Compound; Space group; Theory; Result; experiment
tetragonal Sr2TeF2; I4/mmm, tetragonal; derived from diffusion Monte Carlo on cohesion (with LDA's fixed nodes) and from the RPA on formation and cohesion (on r2SCAN's orbitals); amount by which the random phase approximation underestimates the cohesive energy 0.23 eV atom⁻¹; -
tetragonal Ba2ZnSi2O7; P-421m, tetragonal; r²SCAN; theoretical smallest valence-to-conduction band separation at the same k-point 4.83 eV; -
thortveitite-type Cd2V2O7; -; HSE06; theoretical smallest valence-to-conduction band separation at the same k-point 4.20 eV; -
orthorhombic MnHf8Te6; Pmmn, orthorhombic; r²SCAN; V/N 25 Å^3/atom; -
theta-Ni2Si; P63/mmc; PBEsol+DMFT at 600 K with a fixed double counting; magnetic-ion contribution to the states at the poorer edge of the DMFT gap (0 if there is no gap or a wide band sets it) 0.00 %; -
hexagonal InAlO3; P63/mmc, hexagonal; HSE06; V/N 11 Å^3/atom; -
orthorhombic Sn3SbTe2; Pnma, orthorhombic; HSE06; theoretical bandgap 0.0 eV; -
cubic CrOs3; Pm-3m, cubic; r²SCAN; magnetization M 0.0 μB/atom; -
α-HIO3; -; r2SCAN+rVV10; "modulus of rigidity 21 GPa; Young's modulus of elasticity 51 GPa"; -
(1 1 0)-oriented orthorhombic La2RuN3 surface; Immm, orthorhombic; r²SCAN; surface energy γ 1.1 J/m^2; -
cubic LaGaO3; -; DD-r2SCANH with spin-orbit coupling; theoretical bandgap 5.5 eV; LaGaO3 (orthorhombic perovskite, Pnma): band gap = 4.4 eV
PtTe; R-3m; r2SCAN+D4; formation energy per atom -0.4 eV atom⁻¹; -
tetragonal AgCuAl2Se4; I-42m, tetragonal; HSE06; V/N 23 Å^3/atom; -
Mg14InBi; P-6m2; r²SCAN; incompressibility 42 GPa; -
orthorhombic FeGaSi; Fddd, orthorhombic; r²SCAN; V/N 13 Å^3/atom; -
monoclinic Sb2OSe2; C2/m, monoclinic; HSE06; theoretical bandgap 1.4 eV; -
orthorhombic BaRh2Ge4S6; Pbca, orthorhombic; AMSET (on r2SCAN's bands); "μ_n in the cell 34.7 cm² V⁻¹ s⁻¹; hole drift mobility in the PV cell 28.3 cm² V⁻¹ s⁻¹"; -
tetragonal La4TaN5; I4, tetragonal; r²SCAN; "modulus of rigidity 69 GPa; Young's modulus of elasticity 174 GPa"; -
(0 1 0)-oriented monoclinic CdZn2O3 surface; Cc, monoclinic; r²SCAN; ionization potential (IP) 5.7 eV; -
V3Zn; Cmmm; derived from PBEsol and from the RPA on formation and cohesion (on r2SCAN's orbitals); formation energy difference (RPA − DFT) 0.022 eV atom⁻¹; -
hexagonal ordered Hf0.75Zr0.25N; P63/mmc, hexagonal; r²SCAN; "modulus of rigidity 174 GPa; Young's modulus of elasticity 430 GPa"; -
Mn2O(BO3); P21/c; r2SCAN+U; "maximum on-site magnetic moment 4.16 μ_B; magnetization 0.00 T; min(E_non-FM) − E_FM -13 meV per magnetic atom"; -
(0001)-oriented hexagonal Nb2Mn3Ni surface; P63/mmc, hexagonal; r²SCAN; WF 3.6 eV; -
(11-20)-oriented trigonal Fe4CoAl surface; P3m1, trigonal; r²SCAN; WF 4.8 eV; -